Q: What does DFT-r2SCAN give for CrTiSiC3 in P3m1 (on the lattice of WTiSiC3)?
A: The bulk modulus K is 154 GPa.

Q: What does DFT-PBEsol give for CsSe3 in P-1?
A: The hole eff. mass (directional harmonic avg.) is 1.726 m0.

Q: What does vdW-DF2 give for tetragonal PdNiSi in P4/nmm?
A: The density of states within about 0.2 eV of the Fermi energy is 0.168 states/eV per atom, the isotropic shear modulus μ (Hill approximation) is 52.72 GPa, the Young's modulus (Voigt–Reuss–Hill average) is 140.1 GPa, the elastic stiffness coefficient c11 is 177.1 GPa, the elastic stiffness coefficient c12 is 108.8 GPa and the elastic stiffness coefficient c13 is 103.4 GPa.

Task: estimate the BLYP result for orthorhombic BaCa3S4 in Cmmm.
Answer: isotropic shear modulus μ (Hill approximation) 32.22 GPa, Young's modulus (Voigt–Reuss–Hill average) 79.26 GPa, isotropic Poisson ratio (VRH) 0.230, longitudinal sound speed in the polycrystalline material 5.574 km/s and v_t (polycrystal) 3.301 km/s

Q: What does SCAN give for tetragonal Sr3In2O5Te in P4/mmm (remark: doubtful: it includes the strain energy of another functional's geometry)?
A: The heat of formation is -2.29 eV per atom.

Task: estimate the DFT-r2SCAN result for PbSn2ZnTe4 in Pmm2.
Answer: volume 32.0 Å3/atom

Q: What does DFT-HSE06 give for Mo3VS8 in Pmm2?
A: The density of states within about 0.4 eV of the Fermi energy is 0.182 states/eV per atom.

Q: What does MS-B86bl give for Hf2Nb3WN6 in Amm2 (remark: doubtful: it includes the strain energy of another functional's geometry)?
A: The heat of formation is -1.00 eV per atom.

Q: What does WC give for hexagonal germanium selenide (GeSe) in P63/mmc?
A: The density of states within about 0.2 eV of the Fermi energy is 0.153 states/eV per atom and the average electron speed at the Fermi level is 6.181 10⁵ m/s.

Q: What does mBEEF give for HfSn2ZrSe8 in P3m1?
A: The hole eff. mass (directional harmonic avg.) is 0.336 m0.

Task: estimate the LDA+U result for hexagonal plutonium trichloride (PuCl3) in P63/m.
Answer: largest atomic spin magnetic moment 5.113 Bohr magnetons

Q: What does PBEsol+DMFT give for B19 TiAu in Pmma (at 5 GPa)?
A: The calculated electronic band gap is 0.00 eV.